According to ωB97X-D3(BJ), the product complex of the gas-phase reaction Hf(CH3)2Cp2 + Si(OH)2(OSiH3)2 → Hf(OSi(OH)(OSiH3)2)(CH3)2Cp + CpH (singlet; second reactant: a molecular model of a geminal silanol; surface modeled: silica) has a r(Hf–C) of the scissile bond of 4.31 Å, a Mayer bond order of the Hf–C bond broken in the reaction of 0.00, a r(H–O) of the scissile bond of 2.60 Å, a Mayer bond order of the H–O bond broken in the reaction of 0.00, a d(Hf–O) for the bond formed by the reaction of 1.96 Å and a Mayer bond index of the Hf-O bond that the reaction creates of 0.90.
According to PBEsol, a supported Sn_6 cluster on bare TiN(100) (lowest form found, unreacted with the surface) (remark: the same calculation in r2SCAN+rVV10 missed its lab check; a larger cell may hold a lower, longer shape) has an island binding energy per atom with respect to well-separated adatoms (> 0 if bound) of 0.31 eV, an E_(N−1) + E$_{1}$ − E$_{N}$ (adsorbed clusters and isolated adatom) of 0.29 eV, a splitting energy into 4-atom + 2-atom adsorbed clusters of -0.05 eV and a splitting energy into 3-atom + 3-atom adsorbed clusters of 0.32 eV.
At the one-shot HSE06 on r2SCAN+rVV10 orbitals and geometries level, an isolated slab with 2 metal-atom layers built from bulk ferroelectric Pca21 Hf$_{0.5}$Zr$_{0.5}$O$_{2}$ in the (001) orientation (polar axis c, Hf and Zr in alternate planes, with 1 × (F⁻ added on the positive face and O replaced by F on the negative face) per 26 Å² cell) (remark: this method missed its lab check; it may have no barrier to the lower form; only metastable; the k-mesh can miss a band edge) shows an ionisation potential from the bulk valence band maximum at the positively polarised face of 8.53 eV and a bulk-referenced IP on the negative side of the polarization of 8.50 eV.
At the PBEsol on r2SCAN geometries level, slip by 1/2[1-10] on (111) in Ru in Fm-3m (remark: not checked against measurements; the true top may lie between two points) shows an unstable SFE with both in-plane and out-of-plane relaxation of 585 mJ/m².
According to LC-ωPBE-D3(BJ)/SMD//B3LYP-D4, the reaction of NH$_{3}$ with Ge(OH)$_{3}$–OGe(OH)$_{3}$ (model compound for GeO$_{2}$) that cleaves the Ge–O linkage in aqueous solution (3 further explicit waters, etchant at 1 mol/L, associative path) (remark: this method missed its lab check) has a Gibbs free energy change for forming the third intermediate (adduct) from the isolated reactants at 25 °C of 40.6 kJ/mol, a G$_{rel}$ of the 4th TS (Ge–O bond-breaking step, 25 °C, separated reactants as reference) of 42.4 kJ/mol and a relative Gibbs energy of the post-reaction complex (25 °C, separated reactants as zero) of 12.1 kJ/mol.
According to DLPNO-CCSD(T)/CBS//B3LYP-D4 plus ωB97M-V/SMD solvation, the splitting in aqueous solution, by the F⁻ anion with the NH$_{4}$⁺ cation, of the Si–N bond in the SiF$_{3}$-NHSiH$_{3}$ cluster used to model silicon nitride (3 further explicit waters, etchant at 1 mol/L, its parts already together, associative path) (remark: this method missed its lab check; the change with temperature is unreliable; ωB97M-V's Si-N barriers are far below those from measured etch rates) has a log10 of the reaction rate per bond in 1/s from the Eyring equation at 80 °C with the preassociated etchant complex at 1 M of 6.2.
At the r2SCAN ΔSCF on r2SCAN+rVV10 geometries level, a Cl atom (bonded to Mo; one of 2 alike) of intact adsorbed MoO2Cl2 on bare GaAs(110) surface (coverage 0.74 per nm²) (remark: its lab check passed, but had no case like this; less sure, as electrons probably drifted into a level that the hole pulls down) shows a Cl 2p3/2 binding energy (referenced to the vacuum level of the adsorbate-free surface, calibrated to one measured line) of 203.30 eV.
At the RPBE//rev-vdW-DF2 level, CH$_{3}$N on Al-terminated γ-TiAl(110) (remark: the same calculation in rev-vdW-DF2 missed its lab check) shows an energy of formation from CH$_{4}$(g), NH$_{3}$(g) and H$_{2}$(g) of 0.81 eV.
At the RPBE on r2SCAN geometries level, an extra Hf atom in amorphous TaN (relaxed from the largest voids, mean over sites) (remark: the same calculation in r2SCAN missed its lab check; a learned potential made the glass; single hops understate the barrier to diffusion) shows a lowest barrier for a single hop of 2.01 eV and an insertion energy at the transition state of the easiest hop, with respect to bulk Hf of 1.47 eV.
According to PBE0-D3(BJ)//ωB97X-D3(BJ), gaseous W(NtBu)2 (name: bis(tert-butylimido)tungsten) (remark: not checked against measurements) has an IE_v of 6.51 eV, an AIE of 6.46 eV, a vertical EA of 1.00 eV, an adiabatic electron affinity E$_{ea}$ of 1.18 eV and a vertical detachment energy of the anion of 1.43 eV.
According to r2SCAN, Se-doped InP (F-43m, 7.3×10²⁰ cm⁻³, 3.7% of P sites substituted) (periodic array of neutral dopants, at the undoped r2SCAN+rVV10 lattice, no spin-orbit coupling) (remark: the same calculation in HSE06 missed its lab check; the sampled k-points may miss some valleys) has an optical gap widening in a charged cell of the undoped host with as many extra electrons and a uniform positive background of 1.021 eV, an electron optical effective mass (undoped host, same electron concentration, jellium background) of 0.276 m_0 and an unscreened plasma frequency of the undoped host with the same number of electrons in a jellium background of 1.91 eV.
At the RPBE//rev-vdW-DF2 level, AlCl4(ads) → AlCl3(ads) + Cl(ads) on CoAl(110) with mixed Al/Co termination (remark: a bond is so stretched that an adsorbate may be little more than its pieces; the barrier may be too low, as DFT didn't follow the whole path) shows a transition-state energy relative to the adsorbed reactant of 0.42 eV.
At the PBE0-D3(BJ)/SMD//B3LYP-D4 with 12 explicit outer waters level, the aqueous equilibrium [Al(H2O)6]³⁺ + P2O7⁴⁻ ⇌ [Al(HP2O7)(OH)(H2O)3]⁻ + 2 H2O (ligand, in any protonation state: pyrophosphate) (remark: the same calculation in ωB97M-V/SMD missed its lab check; the method's mean absolute error on like measurements is 2.2 log units) shows a log K for binding at 25 °C of 17.0.
At the r2SCAN molecular dynamics level, one impact of a neutral 50 eV Ar atom on Si(100)-(2×1), with one Cl on each dimer atom (incident at 55° from the normal, on a line that passes 1.76 Å from Cl 1.9 Å above the top and 0.50 Å from Cl 1.9 Å above the top, slab at 0 K, at the moment of the greatest force on the projectile) (remark: one trajectory, not a mean) shows a force F exerted on the projectile of 53.1 eV/Å, a projectile–nearest Cl distance of 1.43 Å, a depth of the impinging particle referenced to the topmost atom of the host (positive downwards) of -2.76 Å and an instantaneous projectile kinetic energy of 15.08 eV.
At the ωB97M-V/C-PCM//B3LYP-D4 level, the Si–H bond-breaking reaction of Si(OSiH$_{3}$)(SiH$_{3}$)$_{2}$–H, a cluster model for native SiO_x on Si, with OH⁻(aq) (3 further explicit waters, etchant at 1 mol/L, associative path) (remark: this method missed its lab check; rough, as its top isn't a saddle) shows a largest free energy barrier at 25 °C measured from the reactants or any preceding minimum of 43.1 kJ/mol and a base-10 logarithm of the per-bond Eyring rate in s⁻¹ at 25 °C and an etchant concentration of 1 mol L⁻¹ of 5.2.
According to ωB97M-V/SMD//B3LYP-D4, hydrolytic Si–N scission by liquid H2O in a Si(OH)$_{3}$-NH$_{2}$ cluster representing silicon nitride (4 further explicit waters, in pure water, an alternative to the lowest path found, associative path) (remark: this method missed its lab check; ωB97M-V's Si-N barriers are far below those from measured etch rates) has a largest free energy barrier at 25 °C measured from the reactants or any preceding minimum of 63.2 kJ/mol.
At the ωB97M-V//r2SCAN+rVV10 level, aniline adsorbed on hydroxylated wurtzite ZnO(10-10), with 3.0 terminal OH, 3.0 bridging OH and 3.0 H2O per nm² (coverage 0.75 per nm², intact) (remark: not checked against measurements) shows an adsorption energy, defined as E(adsorbate/surface) − E(surface) − E(free adsorbate) of -0.79 eV.
At the r2SCAN+rVV10 on rescaled rev-vdW-DF2 geometries level, a single Ni_Si defect 1.5 Å beneath the Si-terminated IrSi(011) surface (axes b < a < c) (remark: the same calculation in rev-vdW-DF2 missed its lab check on pure metals) shows a substitution energy relative to bulk Si and ferromagnetic bulk Ni of 2.58 eV and an impurity segregation energy, E(this site) − E(same site type 4.5 Å deep) of -0.35 eV.
According to DD-PBE0 on HSE06 geometries, Cr on Hf's site in monoclinic HfO2 in P21/c (charge -2, spin 2, about C1 symmetry, nucleus: O with 3 Hf at 2.05 to 2.13 Å, 3.31 Å from the atom with the most spin) (remark: the sign means little, as η is near 1) has an e²qQ/h for ¹⁷O of -0.72 MHz.
At the optB86b-vdW on r2SCAN geometries level, zinc diffusing by the vacancy mechanism in ScAl$_{3}$ in Pm$\bar{3}$m, No. 221 (on Al's site, paired with a vacancy of Al) (remark: not checked against measurements) shows a solute–vacancy binding energy (positive = attractive) of -0.04 eV.
According to B2GP-PLYP-D3(BJ)//ωB97X-D3(BJ), loss of neutral OH on electron ionization of gas-phase Pd(OH) to leave Pd⁺ and 2 free electrons (remark: not checked against measurements) has an E$_{th}$ (thermochemical, 0 K) of 10.52 eV.
According to ωB97M-V//ωB97X-D3(BJ), the gas-phase dissociative electron attachment e⁻ + AlOI → AlI⁻ + O (remark: not checked against measurements) has an E$_{th}$ (thermochemical, 0 K) of 3.93 eV.
At the r2SCAN+rVV10 level, polar orthorhombic (Pca21) ZrO2 with Sr on 3.12% of the cation sites and compensating vacancies on 1.56% of the O sites ((001) film at +3% biaxial strain, one quasi-random Zr31SrO63 cell, single domain, axis 1 the long one and 3 along the polarization as counted from fluorite) (remark: not checked against measurements) shows an elastic stiffness coefficient c44 (Voigt notation) of 73 GPa, an elastic stiffness coefficient c55 (Voigt notation) of 41 GPa and an elastic stiffness coefficient c66 (Voigt notation) of 76 GPa.
At the HSE06 on r2SCAN geometries level, an In atom (neighbours O at 2.06, 2.16, 2.18, 2.19, 2.24 and 2.28 Å; nearest metal Zn at 3.01 Å; 4.04 Å from the defect) at an O vacancy (charge +1; the missing O was bonded to 1 Ga and 2 Zn; nearest metals Ga at 1.5 Å, Zn at 1.8 Å, Zn at 2.1 Å, Zn at 3.4 Å and Ga at 3.6 Å) in low-density amorphous InGaZnO$_{4}$ (5.24 g/cm³) (remark: a learned potential made the glass; this form is never the stable one in HSE06) shows a N$_{s}$↑ − N$_{s}$↓ in the atom's PAW sphere of 0.003 electrons, a p-orbital spin population in the atom's PAW sphere of 0.003 electrons and a d-orbital spin population in the atom's PAW sphere of 0.001 electrons.
According to r2SCAN+rVV10, N_O at the 180° (100) domain wall in tetragonal PbTiO$_{3}$ (with a and b clamped to SrTiO3, charge -1, defect at (0.5, 0, 0.5) of the non-polar parent's cell, one defect per 65 Å² of wall, wall moving held flat) (remark: not checked against measurements) has a domain-wall motion barrier without the defect, for the same wall area of 0.317 eV.
According to r2SCAN, the Σ9 (114)[1-10] symmetric tilt grain boundary in bcc W (pulled along its normal at 0 K with the lateral lattice held, 34-site bicrystal 4.5 Å across at its narrowest with boundaries 13 Å apart, 450 eV cutoff, strain counted from the clean bicrystal's length, tension positive) has a normal stress σ$_{n}$ (ε = 0%) of 0.0 GPa, a normal stress σ$_{n}$ (ε = 3%) of 11.7 GPa, a normal stress σ$_{n}$ (ε = 6%) of 21.3 GPa, a normal stress σ$_{n}$ (ε = 9%) of 28.8 GPa, a normal stress σ$_{n}$ (ε = 12%) of 33.5 GPa and a normal stress σ$_{n}$ (ε = 13.5%) of 34.2 GPa.
At the r2SCAN level, Cd grain-boundary diffusion in fcc Cu along the Σ5 (310)[001] symmetric tilt boundary (remark: this method missed its lab check) shows a segregation energy from the energetically most favorable site in bulk copper (negative if exothermic) of -1.02 eV.
At the transition-state theory on RPBE//r2SCAN+rVV10 level, the reaction C2H4(g) → C2H4* (addition to dangling bonds; one C atom bonds to each site) at the two atoms of one dimer (bare Ge and bare Ge) on otherwise H-terminated Si(001)-(2×1) (2.36 nm² cell) (remark: r2SCAN+rVV10 missed its lab check on barriers) shows a log10 of the gas-surface reaction rate in s⁻¹ per free site at a reactant gas pressure of 1 Torr and 400 °C of -0.2, a log10 of the gas-surface reaction rate in s⁻¹ per free site at a reactant gas pressure of 1 Torr and 600 °C of 0.3, a log10 of the gas-surface reaction rate in s⁻¹ per free site at a reactant gas pressure of 1 Torr and 800 °C of 0.7 and a log10 of the gas-surface reaction rate in s⁻¹ per free site at a reactant gas pressure of 1 Torr and 1000 °C of 0.9.
According to r2SCAN-D4//PBE0-D3(BJ), the gas-phase reaction AlH2Br → AlH2 + Br (remark: not checked against measurements) has a 298 K enthalpy of reaction of 426.7 kJ/mol.
According to r2SCAN, Ge on Al's site next to interstitial H in alpha-Al2O3 in R-3c (in its lowest form at each charge) (remark: not checked against measurements) has a transition level ε(1−/2−) measured from the VBM of 5.29 eV, a pressure derivative of the (-1/-2) level position above the valence-band maximum of 39 meV/GPa and a pressure coefficient of the energy separation from the (-1/-2) level up to the CBM of 11 meV/GPa.
According to HISS, an N dangling bond (backed by two Si) near the interface of Si$_{3}$N$_{4}$ on Si(001) (1.6 Å into the amorphous Si3N4 from interface 2, total charge 0, reaction: N-H → bare N + H in a nearby bond) (remark: one path at one site in one model; the atom ends bonded to another, not bare; not checked against measurements) has a barrier height for the reverse reaction of 1.24 eV and a ΔE$_{rxn}$ of 2.27 eV.
At the r2SCAN-D4//ωB97X-D3(BJ) level, gaseous RuCl2(CO)2⁺ (doublet, cation of: dicarbonyldichlororuthenium) (remark: a ground state's spin is unsure) shows a ΔE$_{elec}$ (quartet − doublet) of 0.20 eV.